Simulation summary

We ran r2SCAN+rVV10 shifted to the HSE06 gap on Rb2MgBr3Cl (Immm) and found that its n(0) is 1.69, its high-frequency dielectric constant ε_∞ is 2.87, its refractive index at a wavelength of 589 nm is 1.72, its birefringence in the long-wavelength limit is 0.020, its Δn at 589 nm is 0.022 and its Abbe coefficient is 39.
We ran r2SCAN+rVV10 shifted to the HSE06 gap on C18H12BrNO3 (P1) and found that its n(0) is 1.80, its high-frequency dielectric constant ε_∞ is 3.25, its refractive index at a wavelength of 589 nm is 1.86, its birefringence in the long-wavelength limit is 0.222, its Δn at 589 nm is 0.253 and its Abbe coefficient is 18.